HSE06 gives monoclinic sodium barium plutonium oxide NaBa<sub>3</sub>Pu<sub>2</sub>O<sub>9</sub> in No. 8 a calculated band gap E<sub>g</sub> of 2.53 eV.

HSE06 predicts that monoclinic NbMnLaCaO<sub>6</sub> in No. 7 has a calculated band gap E<sub>g</sub> of 3.91 eV.

HSE06 predicts that monoclinic thallium magnesium ruthenium fluoride TlMgRuF<sub>6</sub> in No. 8 has a calculated band gap E<sub>g</sub> of 2.67 eV.

HSE06 predicts that Ni2TeO6 in P42/mnm has a calculated band gap E<sub>g</sub> of 0.68 eV.

HSE06 predicts that CaUO2(SeO3)2 in P-1 has a calculated band gap E<sub>g</sub> of 3.70 eV.

HSE06 predicts that trigonal radium ytterbium niobium oxide Ra<sub>3</sub>YbNb<sub>2</sub>O<sub>9</sub> in No. 164 has a calculated band gap E<sub>g</sub> of 0.66 eV.

HSE06 predicts that monoclinic PtY<sub>4</sub>SeS<sub>2</sub> in No. 10 has a calculated band gap E<sub>g</sub> of 0.00 eV.

HSE06 predicts that orthorhombic calcium yttrium niobium oxide CaYNb<sub>2</sub>O<sub>7</sub> in No. 74 has a calculated band gap E<sub>g</sub> of 1.15 eV.